{"compound": "cubic MgZrNi2", "space_group": "Fm-3m", "system": "(110) surface, 6.6 Å thick film", "method": "r²SCAN", "mean distance to the nearest neighbour [Å]": 2.589, "distance between the film's outermost nuclei [Å]": 4.704, "shortest distance between two atoms [Å]": 2.526}
{"compound": "K2AgVSe4", "space_group": "Fddd", "system": "(100) surface, 5.9 Å film", "method": "r²SCAN", "mean distance to the nearest neighbour [Å]": 2.596, "distance between the film's outermost nuclei [Å]": 8.061, "shortest distance between two atoms [Å]": 2.238}